{"compound": "laurite (ruthenium disulphide)", "method": "r2SCAN meta-GGA", "K0 [GPa]": 183}
{"compound": "cubic lutetium tin oxide (Lu3SnO)", "space_group": "Pm-3m, No. 221", "method": "r2SCAN meta-GGA", "K0 [GPa]": 91}
{"compound": "orthorhombic yttrium iridium silicide (YIrSi)", "space_group": "Pnma, No. 62", "method": "r2SCAN meta-GGA", "K0 [GPa]": 152}
{"compound": "monoclinic lanthanum palladium germanide (La3Pd7Ge4)", "space_group": "C2/m, No. 12", "method": "r2SCAN meta-GGA", "K0 [GPa]": 108}
{"compound": "tetragonal niobium copper silicide (NbCuSi)", "space_group": "P4/nmm, No. 129", "method": "r2SCAN meta-GGA", "K0 [GPa]": 195}
{"compound": "tetragonal barium lanthanum manganese silicide (BaLa2Mn6Si6)", "space_group": "I4/mmm, No. 139", "method": "r2SCAN meta-GGA", "K0 [GPa]": 64}
{"compound": "monoclinic K4As2Se5", "space_group": "Cm, No. 8", "method": "r2SCAN meta-GGA", "K0 [GPa]": 11}
{"compound": "LiRhCu2", "space_group": "Cmmm", "method": "r2SCAN meta-GGA", "K0 [GPa]": 139}
{"compound": "Ti3SiC2", "space_group": "P63/mmc", "method": "DFT (PBEsol)", "K0 [GPa]": 197, "experiment": "bulk modulus = 206 GPa (MAX phase)"}
{"compound": "TaTe4", "space_group": "P4/ncc", "method": "r2SCAN+rVV10", "K0 [GPa]": 43}
{"compound": "cubic intermetallic Zr11Os4", "space_group": "Fm-3m, No. 225", "method": "r2SCAN meta-GGA", "K0 [GPa]": 143}
{"compound": "NiSnCl6", "space_group": "P-31c", "method": "r2SCAN+rVV10", "K0 [GPa]": 21}
{"compound": "Sc3Te2S2", "space_group": "R-3m", "method": "r2SCAN+rVV10", "K0 [GPa]": 42}
{"compound": "orthorhombic barium copper scandium telluride (BaCuScTe3)", "space_group": "Cmcm, No. 63", "method": "r2SCAN+rVV10", "K0 [GPa]": 45}
{"compound": "cubic titanium gallium oxide (Ti6Ga2O)", "space_group": "Fm-3m, No. 225", "method": "r2SCAN meta-GGA", "K0 [GPa]": 146}
{"compound": "Sc8Te", "space_group": "I4/mmm", "method": "r2SCAN+rVV10", "K0 [GPa]": 60}
{"compound": "orthorhombic intermetallic SrLa4Pt4", "space_group": "Pnma, No. 62", "method": "r2SCAN meta-GGA", "K0 [GPa]": 71}
{"compound": "Magnéli phase Ti7O13", "method": "r2SCAN meta-GGA", "K0 [GPa]": 201}
{"compound": "trigonal magnesium niobium oxide (Mg3Nb6O11)", "space_group": "P-3m1, No. 164", "method": "r2SCAN+rVV10", "K0 [GPa]": 201}
{"compound": "monoclinic In3Se2S2", "space_group": "C2/m, No. 12", "method": "r2SCAN meta-GGA", "K0 [GPa]": 43}
{"compound": "orthorhombic intermetallic Dy2ThRu", "space_group": "Pnma, No. 62", "method": "r2SCAN meta-GGA", "K0 [GPa]": 62}
{"compound": "trigonal lithium samarium copper phosphide (LiSmCu2P2)", "space_group": "P-3m1, No. 164", "method": "r2SCAN meta-GGA", "K0 [GPa]": 97}
{"compound": "Ta2MoIr", "space_group": "Fm-3m", "method": "r2SCAN meta-GGA", "K0 [GPa]": 271}
{"compound": "monoclinic intermetallic Pd7Au5", "space_group": "C2/m, No. 12", "method": "r2SCAN meta-GGA", "K0 [GPa]": 171}
{"compound": "monoclinic TiTaSbO6", "space_group": "Cc, No. 9", "method": "r2SCAN+U", "K0 [GPa]": 121}
{"compound": "triclinic nickel vanadium oxide (Ni2V4O9)", "space_group": "P-1, No. 2", "method": "r2SCAN+U", "K0 [GPa]": 203}
{"compound": "orthorhombic copper silicide (Cu8Si)", "space_group": "Cmcm, No. 63", "method": "r2SCAN meta-GGA", "K0 [GPa]": 166}
{"compound": "monoclinic sodium barium aluminum hydride (NaBaAlH6)", "space_group": "P21/c, No. 14", "method": "r2SCAN meta-GGA", "K0 [GPa]": 30}
{"compound": "Nb2BeGe", "space_group": "P21/m", "method": "r2SCAN meta-GGA", "K0 [GPa]": 186}
{"compound": "Y2W2O7", "space_group": "Cm", "method": "r2SCAN+rVV10", "K0 [GPa]": 203}
{"compound": "rhombohedral CdIn4Sb4S", "space_group": "R3m, No. 160", "method": "r2SCAN+rVV10", "K0 [GPa]": 47}
{"compound": "hexagonal intermetallic ScHf5", "space_group": "P-62m, No. 189", "method": "r2SCAN meta-GGA", "K0 [GPa]": 100}